## BaBeF4 in Pnma, holes
r2SCAN + SOC results
remark: The holes are so heavy that they may hop rather than move in bands, which the calculation assumes
thermoelectric power (TEP) at 300 K with doping of 1e+18 per cubic centimetre: 834 uV/K
thermoelectric power (TEP) at 300 K with doping of 1e+19 per cubic centimetre: 636 uV/K
thermoelectric power (TEP) at 300 K with doping of 1e+20 per cubic centimetre: 438 uV/K
thermoelectric power (TEP) at 300 K with doping of 1e+21 per cubic centimetre: 244 uV/K

## SrLaZnRuO₆ in Pc, #7
r2SCAN and HSE06 results
elastic modulus c11: 249 GPa
elastic modulus c12: 114 GPa
elastic modulus c13: 136 GPa
elastic modulus c22: 207 GPa
elastic modulus c23: 113 GPa
elastic modulus c33: 235 GPa

## Be2SeS in I-42d, electrons
r2SCAN + SOC results
thermoelectric power (TEP) at 600 K with doping of 1e+18 per cubic centimetre: -559 uV/K
thermoelectric power (TEP) at 600 K with doping of 1e+19 per cubic centimetre: -362 uV/K
thermoelectric power (TEP) at 600 K with doping of 1e+20 per cubic centimetre: -176 uV/K
thermoelectric power (TEP) at 600 K with doping of 1e+21 per cubic centimetre: -50 uV/K

## YAlSe3 in Pm
r2SCAN+rVV10 results
u_rms(Se) along a at 298 K: 0.132 Å
√⟨u_b²⟩ of Se at 298 K: 0.102 Å
r.m.s. amplitude of thermal vibration of Se along the c-axis at T = 298 K: 0.122 Å

## Cu₄TiTe₄ in I4̄2m, #121, free carriers (electrons)
HSE06 + SOC results
(S²σ/τ)_max at T = 300 K: 11 ×10¹⁰ W/(m K² s)
(S²σ/τ)_max at T = 600 K: 23 ×10¹⁰ W/(m K² s)
(S²σ/τ)_max at T = 900 K: 36 ×10¹⁰ W/(m K² s)

## Ag₂Bi₂O₂SeS in P4mm, #99
HSE06 + SOC results
ni at 600 K: 5.3e+15 cm⁻³
ni at 900 K: 2.4e+17 cm⁻³

## SiP in R3̄m, #166, free carriers (electrons)
r2SCAN + SOC results
remark: The undoped crystal's own electrons and holes change the coefficient by 10 μV/K or more up to 10¹⁸ per cm³ at 600 K and up to 10¹⁹ at 900 K, and the second set's often at heavier doping and lower temperature too. Those values hang on the gap, and on giving electrons and holes the same relaxation time. r2SCAN usually makes a gap too narrow. HSE06 gives these bands a gap of 1.09 eV
peak thermoelectric power factor per relaxation time at 300 K for a thermopower magnitude of 100 μV/K or more: 29 ×10¹⁰ W/(m K² s)

## CaLa₂B₁₀O₁₉ in C2, #5, holes
HSE06 + SOC results
remark: The holes are so heavy that they may hop rather than move in bands, which the calculation assumes
(S²σ/τ)_max at T = 300 K: 3.8 ×10¹⁰ W/(m K² s)
(S²σ/τ)_max at T = 600 K: 5.0 ×10¹⁰ W/(m K² s)
(S²σ/τ)_max at T = 900 K: 5.7 ×10¹⁰ W/(m K² s)

## Ca₃Hf₂ZrN₆ in C2/m, #12
r²SCAN results
shortest Hf–N bond length: 2.24 Å
shortest Zr–N bond length: 2.25 Å
shortest Ca–N bond length: 2.47 Å

## ZrTi₂O₆ in Cm, #8
r²SCAN results
remark: signs depend on the cell's orientation
e31: 0.50 C/m2
e32: 0.70 C/m2
e33: 0.99 C/m2
e35: 0.67 C/m2

## NiCo₂F₆ in P4₂/mnm, #136
r2SCAN+U and HSE06 results
ε_inf: 2.43
ionic dielectric constant ε_ion: 3.01
n: 1.56
birefringence magnitude: 0.028
normal-incidence reflectivity from ε∞: 0.048
electronic polarizability: 7.96 Å³ per formula unit

## BaIr₂GaAs in I4mm, #107
r²SCAN results
ħω_max: 31 meV